## CsFe2Ni4Se2 (P4/mmm)
PBE results
net magnetization: 0.00 μB per atom

## RbTi(CO₃)₂ (P6₃/mmc, no. 194)
r2SCAN+rVV10 results
largest local moment: 0.68 μ_B
saturation magnetisation μ_0M_s: 0.00 T
magnetic energy difference ΔE = E_other − EFM (lowest-energy other order): -4 meV per magnetic atom

## Si₂H₆IBr (P2₁, no. 4)
r2SCAN+D4 results
ΔHf: -0.18 eV/atom

## Rb₂Ba(O₂)₂ (I4̄2d, no. 122)
r2SCAN results
high-frequency dielectric constant ε∞ (r2SCAN): 2.66

## Mg₂CrAsSe (P4/nmm, no. 129)
r2SCAN+rVV10 results
mean atomic volume: 18.7 Å³/atom

## PbCdI₂Br₂ (C2/m, no. 12)
r2SCAN+rVV10 results
net magnetization: 0.00 μB per atom

## NaAlTe₂ (Pna2₁, no. 33)
HSEsol results
net magnetization: 0.00 μB per atom

## LiAg₃Te₂ (P2₁, no. 4)
r2SCAN+rVV10 results
G: 15 GPa
elastic modulus: 42 GPa

## LiEuTi₂O₆ (R3, no. 146)
PBEsol results
Hubbard-I promotion energy of an f electron into empty conduction states: 8.0 eV

## KRuO₃ (R3̄, no. 148)
PBE results
net magnetisation μ0M calculated with the PBE functional: 0.00 T

## K3AlZrBr10 (P1)
HSE06 results
theoretical lowest direct bandgap: 3.46 eV

## Cu3Co3O8 (Pmm2)
r2SCAN results
net magnetization: 0.08 μB per atom